{"formula": "Sr2CdGe3(PO4)6", "sg": "Cm", "xc": "r²SCANh", "volume per atom [Å³ per atom]": 12.0}